Simulation summary

Calculations on Sc on Si's site next to interstitial C in 4H-SiC (space group P63mc) (on the quasi-cubic site of Si, net spin 1 μB at charge 0 and 0 μB at charge -1, in a metastable form at charge -1) with r2SCAN + one-dimensional multiphonon theory with HSE06 coupling (remark: from an extrapolated curve; other routes probably dominate; such values missed their lab check badly, and real capture can be far faster) yield a direct non-radiative multiphonon capture cross-section for holes at 300 K, defect initially in charge state -1 of 1.1e-18 cm².